{"formula": "RuK2OF4", "sg": "No. 55", "xc": "r²SCAN", "mean Bader basin volume (K) [Å³]": 19.2, "mean Bader basin volume (Ru) [Å³]": 10.8, "mean Bader basin volume (O) [Å³]": 13.5, "mean Bader basin volume (F) [Å³]": 14.8}